DFT results

PBEsol predicts that tricopper silicide (Cu3Si) in P2/m (in the Pt3Si lattice) has a density of states within about 0.4 eV of the Fermi energy of 0.381 states/eV per atom. PET-OMat-S (machine-learned potential) gives HfN2V in Pmmn (remark: not the ground state; without LO-TO splitting) an ω_max(Γ) of 598 cm^-1. PET-OMat-S (machine-learned potential) gives CoNiSi2Zr in I-4m2 (+1% uniaxial strain parallel to [001]) a mean atomic volume of 13.7 A^3/atom. HSE06 gives Pb3Se2Te in P-3m1 a computed minimum direct band gap of 0.807 eV. HSE06+D3(BJ) gives S6Te2TiW3 in P3m1 a mean atomic volume of 18.5 A^3/atom. PBEsol gives rock-salt indium arsenide in Fm-3m (-4.5% uniaxial strain parallel to [110]) a lowest zone-center optical phonon frequency (negative if imaginary) of 120.1 cm^-1. RS-DDH gives hexagonal lithium phosphide in P63/mmc a computed energy band gap of 1.43 eV. PBEsol predicts that Br2CsIn in R-3m (ε_biax = +1.5% in the (0001) plane) has a lowest zone-center optical phonon frequency (negative if imaginary) of 31.11 cm^-1, an average ε∞ of 3.789, an orientationally averaged refractive index in the long-wavelength limit of 1.946 and a linear birefringence (e-ray index minus o-ray index) of -0.117.